Relaxed structures from a DFT study of these cases:
- an S vacancy with added F near the interface of amorphous HfO2 on monolayer WS2
- an S vacancy near the interface of amorphous HfO2 on monolayer WS2

They can include metastable forms and reference structures, such as a clean host or a free molecule. Learned potentials proposed many of the starting structures, and made any amorphous part.

A periodic cell (FH8Hf46O96S32W16, charge +3), relaxed in r2SCAN+rVV10:
199
Lattice="12.6808 0 0 0 10.9819 0 0 0 19.6542" pbc="T T T"
S 1.659 1.301 1.508
S 4.789 1.308 1.545
S 7.944 1.299 1.461
S 11.165 1.3 1.462
S 0.079 4.042 1.484
S 9.553 4.036 1.47
S 6.355 4.056 1.521
S 1.663 6.786 1.522
S 7.942 6.79 1.508
S 11.15 6.777 1.463
S 0.079 9.527 1.474
S 3.241 9.54 1.545
S 9.565 9.528 1.475
S 3.231 4.052 1.565
S 4.783 6.805 1.591
S 6.374 9.53 1.55
W 0.053 0.379 3.039
W 9.56 0.381 2.997
W 7.967 3.132 3.031
W 11.15 3.132 3.024
W 0.052 5.873 3.044
W 9.55 5.868 3.023
W 11.156 8.614 3.019
W 3.211 0.387 3.106
W 6.392 0.39 3.079
W 1.634 3.124 3.088
W 4.806 3.129 3.116
W 3.213 5.875 3.128
W 6.387 5.876 3.099
W 1.638 8.616 3.073
W 4.804 8.622 3.131
W 7.983 8.624 3.069
S 1.599 1.291 4.623
S 8.018 1.296 4.552
S 11.122 1.298 4.567
S 0.025 4.049 4.604
S 6.42 4.039 4.643
S 9.564 4.042 4.586
S 1.605 6.791 4.646
S 8.001 6.79 4.624
S 11.128 6.783 4.565
S 0.037 9.529 4.588
S 9.589 9.547 4.585
S 4.814 1.294 4.664
S 3.209 4.034 4.677
S 4.816 6.783 4.686
S 3.201 9.533 4.662
S 6.421 9.545 4.658
F 7.098 2.038 6.864
H 11.065 7.433 7.1
H 8.274 0.596 7.225
O 2.406 2.043 7.193
O 12.058 2.606 7.171
O 11.775 10.576 7.181
O 9.078 0.056 7.328
H 9.727 3.521 7.361
O 11.993 7.508 7.355
H 6.166 5.473 7.452
O 1.47 4.838 7.59
O 6.622 6.327 7.569
O 3.516 6.723 7.584
Hf 10.778 1.208 7.679
O 5.09 3.999 7.761
O 4.172 9.823 7.811
O 1.76 9.775 7.948
O 9.434 2.903 8.053
Hf 2.915 0.507 8.337
Hf 0.962 2.9 8.277
Hf 3.429 4.873 8.304
O 4.906 1.105 8.389
O 10.902 5.085 8.401
Hf 12.499 9.277 8.412
O 7.444 9.052 8.455
Hf 6.266 2.616 8.565
Hf 0.006 5.888 8.599
Hf 3.128 8.277 8.655
Hf 5.826 10.237 8.886
O 1.177 7.554 9.081
O 7.355 0.683 9.277
O 0.86 1.162 9.261
Hf 7.102 7.148 9.259
O 10.554 8.808 9.379
Hf 8.99 10.105 9.396
O 10.511 0.627 9.55
O 7.386 4.26 9.511
O 8.964 6.385 9.452
O 2.775 3.277 9.577
O 5.184 8.139 9.582
Hf 9.479 4.353 9.669
O 0.4 4.249 9.865
O 3.563 5.601 10.194
O 2.981 0.196 10.347
O 0.287 9.748 10.354
O 12.104 6.57 10.495
O 5.799 2.541 10.582
O 11.035 3.18 10.645
O 2.943 8.323 10.789
O 8.311 8.543 10.831
O 5.617 10.598 10.813
O 6.376 6.2 11.013
Hf 10.095 7.35 10.951
O 8.472 2.674 11.081
Hf 1.019 0.56 11.183
Hf 0.758 8.011 11.206
Hf 4.518 7.004 11.32
O 8.766 10.929 11.317
Hf 6.967 1.081 11.413
Hf 10.205 1.554 11.385
O 10.16 5.352 11.423
Hf 2.87 3.99 11.5
Hf 6.722 4.145 11.547
Hf 12.083 4.687 11.693
Hf 3.883 10.203 11.893
O 1.416 5.372 11.976
O 1.676 2.324 12.106
O 11.504 8.295 12.15
O 11.94 0.771 12.282
O 4.787 4.285 12.317
O 5.123 8.623 12.505
O 1.889 10.238 12.495
Hf 8.143 9.309 12.766
O 8.067 4.691 13.041
O 9.158 7.404 12.989
O 4.362 0.621 13.126
O 6.742 2.438 13.07
O 1.396 7.874 13.057
O 3.651 6.571 13.153
O 6.996 10.877 13.17
O 9.7 1.677 13.363
O 12.185 3.585 13.416
O 12.088 6.152 13.649
O 9.829 9.838 13.571
O 2.699 4.019 13.717
Hf 1.705 6.074 14.009
Hf 10.939 7.94 14.078
Hf 11.085 0.343 14.185
Hf 1.219 2.609 14.162
O 5.918 5.974 14.224
Hf 8.418 3.023 14.287
Hf 7.948 6.293 14.395
Hf 4.927 7.769 14.357
O 7.087 8.332 14.409
Hf 1.499 9.446 14.407
Hf 5.79 0.896 14.46
Hf 4.559 4.471 14.478
O 12.138 9.562 14.611
O 1.577 0.552 14.693
O 3.46 9.128 14.86
O 9.888 6.184 15.141
O 4.702 2.516 15.177
Hf 11.465 4.797 15.189
O 12.333 1.773 15.385
O 0.843 4.578 15.351
O 1.305 7.531 15.406
O 10.081 3.282 15.5
O 7.713 4.531 15.531
O 3.349 5.832 15.496
O 7.432 1.791 15.563
O 5.63 10.318 15.713
O 10.096 0.552 15.888
O 9.757 8.742 15.934
O 2.163 2.603 16.144
O 11.871 6.611 16.389
O 5.158 7.818 16.387
O 7.751 6.93 16.492
O 5.192 4.512 16.647
Hf 7.008 8.907 16.597
Hf 1.204 0.735 16.748
O 1.544 9.685 16.674
Hf 3.817 9.522 16.877
Hf 11.114 2.122 17.082
Hf 4.142 2.482 17.131
Hf 10.042 7.118 17.119
O 11.727 4.124 17.194
O 7.983 10.548 17.247
O 3.253 0.545 17.336
Hf 1.126 4.005 17.322
Hf 7.097 5.088 17.346
Hf 0.723 7.749 17.257
O 11.959 0.139 17.426
Hf 10.123 10.175 17.425
Hf 7.647 1.583 17.531
Hf 3.708 6.008 17.463
O 2.979 7.929 17.841
O 1.511 5.948 17.87
O 5.71 1.608 17.979
O 11.472 8.478 17.977
O 0.437 2.219 18.052
O 3.143 4.023 18.091
O 7.742 3.464 18.188
O 5.572 9.426 18.19
O 9.655 1.311 18.262
O 9.075 5.677 18.277
O 8.804 8.492 18.295
O 5.584 6.154 18.54
H 9.456 4.854 18.605
H 5.782 10.298 18.559
H 5.737 7.054 18.858
H 8.645 8.222 19.205

A periodic cell (FH8Hf46O96S32W16, net moment 1 μB), relaxed in r2SCAN+rVV10:
199
Lattice="12.6808 0 0 0 10.9819 0 0 0 19.6542" pbc="T T T"
S 1.46 1.266 1.523
S 4.602 1.27 1.53
S 7.773 1.264 1.473
S 10.98 1.272 1.501
S 6.181 4.014 1.504
S 9.38 4 1.485
S 12.566 4.007 1.506
S 10.97 6.746 1.479
S 1.466 6.754 1.524
S 7.773 6.756 1.494
S 3.047 9.509 1.535
S 6.192 9.495 1.534
S 9.387 9.509 1.506
S 12.572 9.502 1.489
S 3.031 4.011 1.557
S 4.591 6.769 1.56
W 9.374 0.36 3.034
W 7.785 3.097 3.041
W 9.369 5.836 3.035
W 10.981 8.58 3.038
W 12.549 0.342 3.068
W 3.029 0.354 3.103
W 6.203 0.351 3.069
W 1.446 3.089 3.102
W 4.622 3.097 3.098
W 10.963 3.106 3.06
W 3.031 5.84 3.114
W 6.201 5.842 3.073
W 12.548 5.839 3.063
W 1.455 8.583 3.078
W 4.619 8.589 3.111
W 7.788 8.582 3.064
S 1.423 1.252 4.645
S 7.803 1.262 4.587
S 10.942 1.268 4.614
S 6.227 4.015 4.628
S 9.366 4.015 4.611
S 12.531 4.024 4.633
S 10.942 6.749 4.592
S 7.803 6.752 4.617
S 9.391 9.497 4.586
S 12.544 9.488 4.611
S 4.631 1.264 4.655
S 3.038 4.003 4.671
S 4.637 6.75 4.662
S 1.435 6.757 4.651
S 3.027 9.497 4.662
S 6.225 9.507 4.651
H 9.138 10.274 6.71
F 7.352 2.528 6.952
H 11.223 7.369 7.069
O 2.454 1.967 7.196
O 12.213 2.562 7.232
O 11.926 10.576 7.233
H 6.259 5.492 7.395
O 12.131 7.481 7.375
O 9.218 10.939 7.402
O 6.635 6.376 7.546
O 3.552 6.766 7.511
H 8.706 2.706 7.607
O 1.545 4.797 7.569
Hf 10.892 1.218 7.698
O 5.132 4.027 7.687
O 4.256 9.774 7.847
O 1.851 9.717 7.999
O 9.535 2.797 8.127
Hf 3.494 4.92 8.234
Hf 2.982 0.447 8.332
O 4.987 1.075 8.307
Hf 1.105 2.876 8.332
O 11.048 5.047 8.4
O 7.525 9.06 8.448
Hf 12.582 9.245 8.459
Hf 6.224 2.651 8.59
Hf 0.105 5.842 8.617
Hf 3.228 8.225 8.725
Hf 5.916 10.244 8.889
O 1.274 7.513 9.138
Hf 7.161 7.147 9.236
O 7.407 0.726 9.278
O 0.977 1.141 9.306
O 9.024 6.408 9.424
O 10.622 8.809 9.384
Hf 9.069 10.12 9.422
O 3.005 3.279 9.518
O 7.441 4.264 9.472
O 10.61 0.611 9.573
Hf 9.57 4.367 9.564
O 5.251 8.113 9.621
O 0.694 4.286 9.997
O 3.537 5.734 10.09
O 3.078 0.157 10.34
O 0.389 9.703 10.402
O 12.122 6.563 10.474
O 5.83 2.577 10.599
O 11.127 3.198 10.584
O 8.377 8.575 10.831
O 5.71 10.606 10.816
Hf 10.133 7.341 10.935
O 3.029 8.295 10.891
O 6.493 6.226 11.01
O 8.526 2.697 11.116
Hf 1.091 0.531 11.218
Hf 0.834 7.927 11.24
O 8.829 10.969 11.322
Hf 7.035 1.127 11.409
Hf 10.265 1.603 11.364
Hf 2.749 4.082 11.352
O 10.193 5.335 11.399
Hf 4.599 6.892 11.396
Hf 6.798 4.186 11.496
Hf 12.123 4.707 11.657
Hf 3.966 10.149 11.864
O 1.436 5.585 11.989
O 1.714 2.36 12.067
O 11.553 8.283 12.137
O 4.773 4.541 12.162
O 12.002 0.802 12.276
O 5.257 8.597 12.478
O 2.005 10.289 12.535
Hf 8.199 9.351 12.755
O 8.103 4.742 13.037
O 9.203 7.434 12.984
O 4.441 0.58 13.112
O 6.742 2.511 13.062
O 1.415 7.951 13.111
O 7.087 10.946 13.18
O 9.766 1.731 13.35
O 3.697 6.659 13.268
O 12.249 3.632 13.388
O 9.889 9.874 13.547
O 2.723 4.083 13.627
O 12.13 6.204 13.69
Hf 1.73 6.132 14.036
Hf 1.278 2.649 14.143
Hf 10.991 7.99 14.06
Hf 11.126 0.399 14.188
O 5.964 6.047 14.217
Hf 8.469 3.073 14.265
Hf 5.828 0.945 14.438
Hf 4.571 4.559 14.406
Hf 8.005 6.335 14.397
Hf 5.026 7.877 14.37
O 7.175 8.39 14.43
Hf 1.554 9.511 14.431
O 12.189 9.615 14.605
O 1.656 0.603 14.698
O 3.512 9.162 14.874
O 4.736 2.594 15.108
Hf 11.505 4.834 15.198
O 9.946 6.244 15.15
O 0.883 4.604 15.333
O 12.394 1.825 15.378
O 1.355 7.579 15.444
O 7.477 1.847 15.536
O 10.121 3.335 15.485
O 7.772 4.582 15.52
O 3.337 5.772 15.539
O 5.686 10.326 15.666
O 10.127 0.602 15.863
O 9.841 8.788 15.926
O 2.232 2.662 16.116
O 11.936 6.611 16.447
O 5.209 7.848 16.408
O 7.806 6.979 16.498
O 5.257 4.558 16.625
Hf 7.068 8.957 16.612
Hf 1.248 0.79 16.745
O 1.601 9.735 16.694
Hf 3.86 9.568 16.881
Hf 11.177 2.156 17.063
Hf 4.205 2.549 17.081
Hf 10.111 7.174 17.124
O 11.786 4.149 17.188
O 8.035 10.595 17.229
O 3.316 0.599 17.306
Hf 1.192 4.05 17.303
Hf 7.158 5.126 17.334
Hf 0.779 7.784 17.287
O 12.028 0.192 17.449
Hf 10.212 10.244 17.402
Hf 7.715 1.631 17.496
Hf 3.769 6.038 17.471
O 3.035 7.969 17.849
O 5.767 1.642 17.911
O 1.578 5.981 17.899
O 0.524 2.285 18.044
O 11.537 8.525 17.978
O 3.215 4.055 18.087
O 9.707 1.356 18.241
O 7.79 3.504 18.179
O 5.616 9.527 18.17
O 9.139 5.716 18.26
O 8.867 8.549 18.284
O 5.648 6.162 18.546
H 5.812 10.419 18.498
H 9.52 4.902 18.611
H 5.81 7.028 18.941
H 8.729 8.333 19.21

A periodic cell (FH8Hf46O96S32W16, net moment 1 μB), relaxed in r2SCAN+rVV10:
199
Lattice="12.6808 0 0 0 10.9819 0 0 0 19.6542" pbc="T T T"
S 1.321 1.353 1.528
S 4.472 1.354 1.522
S 7.651 1.352 1.484
S 10.845 1.358 1.525
S 2.893 4.088 1.547
S 6.053 4.095 1.494
S 9.261 4.089 1.495
S 12.431 4.09 1.516
S 1.325 6.839 1.514
S 4.461 6.841 1.524
S 7.651 6.843 1.482
S 10.839 6.84 1.485
S 2.9 9.604 1.512
S 6.065 9.594 1.512
S 9.254 9.615 1.505
S 12.428 9.599 1.494
W 7.656 3.191 3.036
W 9.239 5.931 3.038
W 7.656 8.675 3.048
W 10.838 8.676 3.044
W 2.897 0.441 3.096
W 6.07 0.437 3.069
W 9.237 0.447 3.06
W 12.419 0.429 3.082
W 1.316 3.174 3.107
W 4.489 3.179 3.088
W 10.837 3.192 3.078
W 2.9 5.925 3.093
W 6.071 5.929 3.054
W 12.415 5.928 3.066
W 1.319 8.67 3.067
W 4.481 8.67 3.066
S 7.656 1.377 4.603
S 10.811 1.351 4.633
S 6.091 4.106 4.618
S 9.233 4.111 4.613
S 12.408 4.114 4.645
S 1.314 6.844 4.64
S 4.503 6.842 4.633
S 7.662 6.848 4.605
S 10.81 6.844 4.599
S 2.903 9.576 4.638
S 6.07 9.571 4.607
S 9.243 9.58 4.601
S 12.413 9.569 4.614
S 1.303 1.337 4.654
S 4.499 1.346 4.652
S 2.914 4.095 4.663
F 6.771 10.919 6.85
H 8.309 10.807 7.044
H 11.17 7.468 7.108
O 2.422 2.046 7.202
H 9.128 3.437 7.199
O 12.025 2.604 7.306
O 11.922 10.672 7.271
H 6.286 5.467 7.442
O 12.094 7.53 7.382
O 9.232 10.756 7.383
O 6.744 6.323 7.537
Hf 10.728 1.185 7.626
O 1.557 4.786 7.601
O 3.595 6.648 7.604
O 5.295 3.942 7.77
O 4.26 9.839 7.84
O 9.002 2.827 7.946
O 1.879 9.789 7.993
Hf 0.994 2.877 8.336
Hf 3.56 4.761 8.276
Hf 3.054 0.565 8.358
O 5.039 1.216 8.38
O 10.994 5.005 8.368
Hf 12.639 9.299 8.437
Hf 0.084 5.842 8.59
O 7.576 8.972 8.57
Hf 6.53 2.626 8.68
Hf 3.249 8.238 8.655
Hf 6.012 10.319 8.656
O 1.284 7.524 9.081
O 7.511 0.778 9.275
O 0.99 1.15 9.321
Hf 7.182 7.063 9.275
O 10.699 8.828 9.444
Hf 9.112 10.049 9.448
O 10.532 0.684 9.519
O 9.092 6.422 9.476
O 2.952 3.208 9.569
O 7.452 4.399 9.567
Hf 9.588 4.397 9.639
O 5.252 7.998 9.556
O 0.583 4.279 9.911
O 3.672 5.564 10.162
O 3.107 0.222 10.35
O 0.427 9.716 10.392
O 12.18 6.55 10.479
O 5.92 2.58 10.558
O 11.122 3.187 10.594
O 5.771 10.589 10.69
O 3.05 8.312 10.787
O 8.461 8.54 10.907
Hf 10.201 7.34 10.984
O 8.556 2.69 11.063
O 6.504 6.231 11.126
Hf 1.148 0.535 11.217
Hf 0.874 7.947 11.2
Hf 4.618 6.966 11.308
O 8.857 10.946 11.34
Hf 7.054 1.06 11.412
Hf 10.287 1.584 11.367
Hf 2.929 3.999 11.443
O 10.251 5.327 11.422
Hf 6.846 4.176 11.579
Hf 12.193 4.672 11.652
Hf 4.061 10.203 11.81
O 1.515 5.439 11.983
O 1.769 2.329 12.107
O 11.635 8.273 12.165
O 12.034 0.78 12.259
O 4.872 4.297 12.293
O 5.249 8.612 12.482
O 2.088 10.26 12.51
Hf 8.271 9.315 12.792
O 4.558 0.649 13.02
O 9.289 7.401 13.038
O 6.85 2.45 13.066
O 8.191 4.701 13.072
O 1.508 7.898 13.057
O 3.761 6.579 13.185
O 7.116 10.879 13.182
O 9.806 1.706 13.352
O 12.294 3.591 13.399
O 9.964 9.847 13.564
O 2.787 4.036 13.694
O 12.197 6.163 13.674
Hf 1.799 6.086 14.009
Hf 11.076 7.95 14.094
Hf 11.188 0.373 14.18
Hf 1.329 2.616 14.161
O 6.026 5.983 14.236
Hf 8.533 3.034 14.303
Hf 5.045 7.79 14.339
Hf 5.896 0.918 14.444
Hf 8.062 6.303 14.424
O 7.201 8.342 14.424
Hf 1.627 9.475 14.391
Hf 4.644 4.492 14.454
O 12.267 9.598 14.601
O 1.724 0.569 14.693
O 3.576 9.13 14.863
O 4.792 2.53 15.152
Hf 11.569 4.793 15.189
O 10 6.18 15.173
O 0.945 4.577 15.344
O 12.453 1.781 15.391
O 1.41 7.552 15.401
O 10.185 3.287 15.502
O 7.82 4.544 15.55
O 3.429 5.805 15.515
O 7.523 1.804 15.56
O 5.728 10.329 15.688
O 10.188 0.561 15.862
O 9.915 8.737 15.922
O 2.28 2.619 16.139
O 11.999 6.598 16.401
O 5.258 7.824 16.379
O 7.859 6.953 16.511
O 5.301 4.517 16.646
Hf 7.1 8.921 16.596
Hf 1.294 0.745 16.743
O 1.662 9.696 16.673
Hf 3.912 9.533 16.867
Hf 11.228 2.12 17.072
Hf 4.248 2.49 17.119
Hf 10.18 7.128 17.131
O 11.836 4.126 17.191
O 8.086 10.547 17.228
O 3.357 0.557 17.329
Hf 1.24 4.012 17.312
Hf 0.844 7.756 17.257
Hf 7.205 5.094 17.356
Hf 10.268 10.201 17.396
O 12.081 0.15 17.46
Hf 7.755 1.584 17.524
Hf 3.816 6.008 17.468
O 3.088 7.937 17.837
O 1.633 5.951 17.881
O 5.812 1.596 17.958
O 0.561 2.247 18.049
O 11.618 8.477 17.971
O 3.261 4.022 18.094
O 9.751 1.317 18.241
O 7.826 3.464 18.194
O 5.67 9.457 18.166
O 9.188 5.679 18.268
O 8.968 8.515 18.294
O 5.687 6.157 18.545
H 5.87 10.335 18.525
H 9.568 4.862 18.613
H 5.845 7.035 18.916
H 8.838 8.303 19.223

A periodic cell (FH8Hf46O96S32W16, charge -1), relaxed in r2SCAN+rVV10:
199
Lattice="12.6808 0 0 0 10.9819 0 0 0 19.6542" pbc="T T T"
S 1.55 1.331 1.495
S 4.687 1.339 1.511
S 7.853 1.324 1.45
S 11.067 1.333 1.469
S 3.122 4.08 1.539
S 6.263 4.08 1.492
S 9.465 4.061 1.461
S 12.653 4.07 1.479
S 1.554 6.819 1.499
S 7.851 6.821 1.48
S 11.053 6.806 1.451
S 3.137 9.576 1.511
S 6.28 9.561 1.517
S 9.471 9.57 1.467
S 12.66 9.564 1.459
S 4.676 6.842 1.554
W 9.464 0.412 3.007
W 12.636 0.405 3.038
W 7.873 3.159 3.021
W 11.051 3.164 3.035
W 9.454 5.897 3.014
W 12.635 5.903 3.038
W 11.06 8.646 3.008
W 7.883 8.651 3.048
W 3.115 0.418 3.081
W 6.286 0.415 3.052
W 1.532 3.154 3.077
W 4.707 3.162 3.087
W 3.114 5.907 3.099
W 6.286 5.906 3.066
W 1.542 8.649 3.053
W 4.706 8.661 3.098
S 1.502 1.314 4.621
S 4.713 1.326 4.645
S 7.899 1.319 4.557
S 11.026 1.325 4.592
S 6.316 4.075 4.621
S 9.455 4.074 4.591
S 12.615 4.087 4.613
S 1.515 6.826 4.635
S 7.893 6.819 4.606
S 11.026 6.816 4.566
S 12.628 9.55 4.587
S 3.106 9.567 4.647
S 6.316 9.574 4.64
S 9.485 9.563 4.58
S 3.118 4.07 4.661
S 4.718 6.819 4.654
F 7.31 2.335 7.005
H 11.279 7.363 6.957
H 8.328 0.462 7.178
O 2.445 1.959 7.229
O 12.191 2.587 7.275
O 11.862 10.553 7.26
O 9.167 0.02 7.361
H 6.239 5.482 7.384
O 12.138 7.462 7.385
O 3.537 6.756 7.522
H 8.673 2.709 7.631
O 1.53 4.786 7.594
O 6.599 6.362 7.577
Hf 10.877 1.222 7.677
O 5.117 4.009 7.678
O 4.22 9.747 7.864
O 1.813 9.691 8.01
O 9.516 2.815 8.116
Hf 3.48 4.911 8.227
Hf 2.945 0.418 8.338
O 4.945 1.045 8.346
Hf 1.099 2.864 8.35
O 11.025 5.035 8.436
O 7.486 9.058 8.461
Hf 12.547 9.225 8.464
Hf 6.164 2.632 8.61
Hf 0.081 5.827 8.625
Hf 3.195 8.201 8.741
Hf 5.868 10.21 8.92
Hf 7.136 7.146 9.248
O 1.25 7.489 9.163
O 7.376 0.692 9.276
O 0.968 1.121 9.317
O 8.988 6.383 9.441
O 10.59 8.795 9.391
Hf 9.051 10.116 9.396
O 3.005 3.276 9.532
O 7.406 4.227 9.479
O 10.594 0.603 9.562
Hf 9.54 4.351 9.58
O 5.223 8.107 9.644
O 0.688 4.268 10.027
O 3.512 5.731 10.089
O 3.056 0.123 10.351
O 0.361 9.683 10.411
O 12.094 6.548 10.482
O 5.801 2.547 10.617
O 11.104 3.186 10.598
O 8.35 8.558 10.831
O 5.689 10.592 10.846
Hf 10.104 7.327 10.938
O 3.002 8.274 10.913
O 6.468 6.208 11.014
O 8.507 2.673 11.113
Hf 1.071 0.508 11.225
Hf 0.807 7.908 11.253
O 8.811 10.944 11.309
Hf 7.024 1.107 11.417
Hf 10.251 1.579 11.356
Hf 2.708 4.074 11.351
O 10.167 5.323 11.415
Hf 4.573 6.866 11.408
Hf 6.766 4.167 11.5
Hf 12.095 4.698 11.668
Hf 3.94 10.122 11.878
O 1.406 5.586 12
O 1.694 2.339 12.074
O 11.524 8.264 12.144
O 4.744 4.532 12.161
O 11.98 0.784 12.277
O 5.238 8.575 12.486
O 1.978 10.268 12.547
Hf 8.17 9.328 12.753
O 8.076 4.72 13.034
O 9.174 7.415 12.985
O 4.41 0.545 13.136
O 6.719 2.49 13.063
O 1.385 7.935 13.126
O 7.074 10.932 13.187
O 9.739 1.709 13.343
O 3.67 6.644 13.279
O 12.228 3.618 13.393
O 9.861 9.855 13.543
O 2.694 4.071 13.631
O 12.102 6.189 13.701
Hf 1.702 6.117 14.048
Hf 1.252 2.632 14.148
Hf 10.959 7.974 14.067
Hf 11.097 0.381 14.189
O 5.938 6.03 14.213
Hf 8.444 3.051 14.264
Hf 5.805 0.92 14.448
Hf 4.542 4.546 14.415
Hf 7.979 6.314 14.398
Hf 5.003 7.861 14.379
O 7.152 8.368 14.434
Hf 1.524 9.492 14.444
O 12.159 9.599 14.604
O 1.629 0.583 14.702
O 3.481 9.136 14.882
O 4.707 2.572 15.1
Hf 11.477 4.816 15.209
O 9.921 6.226 15.152
O 0.856 4.586 15.341
O 12.365 1.806 15.373
O 7.456 1.825 15.537
O 10.096 3.315 15.48
O 7.744 4.561 15.511
O 3.308 5.759 15.544
O 1.314 7.561 15.457
O 5.658 10.292 15.661
O 10.099 0.58 15.859
O 9.82 8.764 15.921
O 2.202 2.643 16.115
O 5.18 7.821 16.414
O 11.908 6.579 16.469
O 7.78 6.953 16.494
O 5.23 4.537 16.604
Hf 7.038 8.926 16.628
Hf 1.221 0.77 16.748
O 1.572 9.715 16.701
Hf 3.833 9.546 16.889
Hf 11.15 2.13 17.065
Hf 4.178 2.529 17.075
Hf 10.084 7.156 17.132
O 11.758 4.122 17.19
O 8.008 10.57 17.213
O 3.291 0.579 17.298
Hf 1.165 4.029 17.312
Hf 7.14 5.097 17.333
Hf 0.75 7.763 17.304
O 12.002 0.169 17.438
Hf 10.184 10.224 17.407
Hf 7.69 1.603 17.5
Hf 3.743 6.019 17.477
O 3.003 7.947 17.845
O 5.74 1.622 17.891
O 1.553 5.959 17.9
O 0.495 2.259 18.039
O 11.505 8.513 17.973
O 3.189 4.034 18.074
O 9.684 1.321 18.232
O 7.78 3.474 18.16
O 9.109 5.689 18.243
O 5.585 9.502 18.168
O 8.831 8.53 18.277
O 5.623 6.099 18.53
H 5.78 10.379 18.533
H 9.487 4.904 18.658
H 5.785 6.882 19.069
H 8.692 8.34 19.211
